Simulation summary

PBE0-D3(BJ)//ωB97X-D3(BJ) predicts that the product-side complex along the gas-phase abstraction path from CrO$_2$Cl$_2$ + SiCl$_3$ to CrO$_2$Cl + SiCl$_4$ (multiplicity = 2) (remark: not checked against measurements) has a relative enthalpy ΔH at 298 K (isolated reactants taken as zero) of -217.3 kJ mol⁻¹. ωB97M-V//ωB97X-D3(BJ) predicts that the product adduct in the gas-phase ligand-exchange reaction of NiCl$_2$ with In(CH$_3$)$_3$ to give Ni(CH$_3$)Cl and In(CH$_3$)$_2$Cl (multiplicity = 3) (remark: not checked against measurements) has a relative enthalpy ΔH at 298 K (isolated reactants taken as zero) of -151.3 kJ mol⁻¹.